Calculations on brookite TiO2 in Pbca, no. 61 (+1.6% isotropic strain within the (010) plane) with PET-MAD-S 1.6 (machine-learned potential) yield a strain energy of 4.344 meV atom⁻¹ and an average in-plane stress (tensile positive) of 4.032 GPa.
Calculations on Cr2MgO4 in Fd-3m, no. 227 (uniaxial strain ∥ [111]: -2.4%) with rigid-ion Morse (force field) (remark: not the ground state) yield a strain energy of 4.442 meV atom⁻¹ and a uniaxial stress (tension positive) of -5.511 GPa.
With PET-OMAD-S (machine-learned potential), we obtain for Si2GeSn in P-4m2, no. 115 (uniaxial [110] strain of +1.6%, laterally clamped) a strain energy of 1.892 meV atom⁻¹ and a uniaxial stress (tension positive) of 1.588 GPa.
With PET-OMat-S+D3(BJ) (machine-learned potential), we obtain for Hf2SrBaO6 in P4/mmm, no. 123 (+2% isotropic strain within the (001) plane) a strain energy of 12.81 meV atom⁻¹ and an average in-plane stress (tensile positive) of 6.855 GPa.
Calculations on Fe in I4/mmm (+3.38% shear strain between [110] and [001]) with SevenNet-0 (machine-learned potential) (remark: doubtful) yield a strain energy of 5.280 meV atom⁻¹ and a shear component of the stress tensor of 4.611 GPa.
Calculations on a free-standing 2D crystal of PbSe (+1% in-plane uniaxial strain perpendicular to the shortest lattice vector, other dimensions fixed) with GFN1-xTB (tight binding) yield a strain energy of 0.815 meV atom⁻¹ and a 2D uniaxial stress σ (positive in tension) of 0.613 N/m.
With DFT (LDA), we obtain for Zr2PbBaO6 in P4/mmm, no. 123 (ε_biax = +1% in the (001) plane, all other strains zero) a strain energy of 3.803 meV atom⁻¹ and an average in-plane stress (tensile positive) of 4.120 GPa.
Calculations on orthorhombic CaTiO3 in Pnma (+1% biaxial strain in the (001) plane) with DFT-r2SCAN yield a strain energy of 2.272 meV atom⁻¹ and an average in-plane stress (tensile positive) of 3.447 GPa.
Calculations on Cu4O3 in I41/amd, no. 141 (-4.5% isotropic strain within the (001) plane) with PET-OMat-S (machine-learned potential) yield a strain energy of 16.67 meV atom⁻¹ and an average in-plane stress (tensile positive) of -5.033 GPa.
With PET-MAD-S 1.6 (machine-learned potential), we obtain for Zn4CdS5 in I-4m2, no. 119 (ε_biax = +3% in the (110) plane, all other strains zero) a strain energy of 17.25 meV atom⁻¹ and an average in-plane stress (tensile positive) of 4.167 GPa.
With PET-OMat-S (machine-learned potential), we obtain for a free-standing 2D crystal of Ge2MoCrTe6 (+1% in-plane biaxial strain) a strain energy of 1.544 meV atom⁻¹ and an average in-plane stress (tensile positive) of 0.576 N/m.
Calculations on ZrN in P63/mmc (-1.5% uniaxial strain along [11-20]) with CHGNet 0.3.0 (machine-learned potential) yield a strain energy of 1.329 meV atom⁻¹ and a uniaxial stress (tension positive) of -2.237 GPa.